Simulation summary

cubic BaSnO₃ [Pm-3m], neutral Sn monovacancy (V_Sn), 40-site supercell, all Δμ = 0 relative to the elemental phases; revPBE+D3(BJ); formation energy: 9.72 eV
Nb₂W₃Mo₂ [R3m], neutral W-on-Mo antisite defect (W_Mo) (next to 4 Nb and 4 W), 28-site supercell, all Δμ = 0 relative to the elemental phases; GGA-PBEsol; formation energy: 0.08 eV
W2MoSi6 [Fmmm], neutral Si-on-W antisite, 27-atom cell, from the pure elements; DFT-LDA (remark: doubtful: it includes the strain energy of another functional's geometry); formation energy: 4.48 eV
cubic VC, neutral vanadium monovacancy (v_V), in the vanadium-rich limit, using a cell of 32 atoms; GGA-PBEsol; formation energy: 5.07 eV
Al₄N₃P [P-43m], neutral H interstitial (Hᵢ), 64-site supercell, all Δμ = 0 relative to the elemental phases; optB88-vdW (remark: doubtful: it includes the strain energy of another functional's geometry); formation energy: 0.30 eV
Hf₂SSe₂Te [P3m1], neutral Hf monovacancy (V_Hf) (next to 3 Se and 3 Te), 24-site supercell, all Δμ = 0 relative to the elemental phases; DFT-LDA (remark: doubtful: it includes the strain energy of another functional's geometry); formation energy: 4.71 eV
Na₆HgSb [P-6m2], neutral Sb-on-Na antisite defect (Sb_Na) (site 2 of 2), 24-site supercell, all Δμ = 0 relative to the elemental phases; GGA-PBE; formation energy: -0.87 eV
InGaAlSb₃ [P3m1], neutral interstitial Sb (Sbᵢ), 24-site supercell, all Δμ = 0 relative to the elemental phases; rev-vdW-DF2 (remark: doubtful: it includes the strain energy of another functional's geometry); formation energy: 2.41 eV
InAl2P2As [Imm2], neutral In vacancy, 30-atom cell, from the pure elements; GGA-PBEsol; formation energy: 3.49 eV
TaNbO₅ [C2/m], neutral Ta monovacancy (V_Ta), 28-site supercell, all Δμ = 0 relative to the elemental phases; GGA-PBE (remark: doubtful); formation energy: 17.17 eV
TiZr2N3 [P-3m1], neutral Ti vacancy, 24-atom cell, from the pure elements; SCAN (remark: doubtful: it includes the strain energy of another functional's geometry); formation energy: 3.33 eV
Pd₂Zn [Pnma], neutral Pd monovacancy (V_Pd) (site 1 of 2), in the palladium-rich limit, using a cell of 24 atoms; GGA-PBEsol (remark: doubtful: it includes the strain energy of another functional's geometry); formation energy: 1.89 eV
Zn₃SSe₂ [P3m1], neutral Se-on-S antisite defect (Se_S), 24-site supercell, all Δμ = 0 relative to the elemental phases; rev-vdW-DF2 (remark: doubtful: it includes the strain energy of another functional's geometry); formation energy: 0.32 eV
In₅AlN₆ [P3m1], neutral interstitial N (Nᵢ), 36-site supercell, all Δμ = 0 relative to the elemental phases; DFT-LDA (remark: doubtful: it includes the strain energy of another functional's geometry); formation energy: 0.97 eV
CuAu-ordered InGaP₂, neutral P-on-Ga antisite defect (P_Ga), 32-site supercell, all Δμ = 0 relative to the elemental phases; SevenNet-0 (machine-learned potential); formation energy: 1.26 eV
BNbO4 [I41/amd], neutral B vacancy, 36-atom cell, from the pure elements; MACE-MPA-0 (machine-learned potential); formation energy: 8.54 eV
BaTiSi₃O₉ [P-6c2], neutral Ti-on-Si antisite defect (Ti_Si), 28-site supercell, all Δμ = 0 relative to the elemental phases; PET-OMat-S (machine-learned potential); formation energy: -0.15 eV
Y2TeO6 [R-3], neutral H interstitial, 36-atom cell, from the pure elements; GGA-PBEsol; formation energy: 0.53 eV
InGaAlAs3 [P3m1], neutral As vacancy (next to 3 Al and 1 In), 24-atom cell, from the pure elements; GGA-PBEsol; formation energy: 3.20 eV
MgScGaO₄ [Imma], neutral Mg monovacancy (V_Mg), 28-site supercell, all Δμ = 0 relative to the elemental phases; GGA-PBEsol; formation energy: 9.00 eV
Rh₂CoNiAl₄ [P4/mmm], neutral Al-on-Co antisite defect (Al_Co), 32-site supercell, all Δμ = 0 relative to the elemental phases; r²SCAN (remark: doubtful: it includes the strain energy of another functional's geometry); formation energy: 1.44 eV
SnPtS₄ [P2/m], neutral interstitial S (Sᵢ), 24-site supercell, all Δμ = 0 relative to the elemental phases; PBE+D3(BJ); formation energy: 1.90 eV
Mg₂FeClBr₅ [P3m1], neutral Mg monovacancy (V_Mg) (next to 6 Br), 36-site supercell, all Δμ = 0 relative to the elemental phases; PBE+rVV10L (remark: doubtful: it includes the strain energy of another functional's geometry); formation energy: 5.77 eV
In₃GaPSb₃ [Amm2], neutral In-on-Ga antisite defect (In_Ga), 32-site supercell, all Δμ = 0 relative to the elemental phases; DFT-LDA (remark: doubtful: it includes the strain energy of another functional's geometry); formation energy: 0.07 eV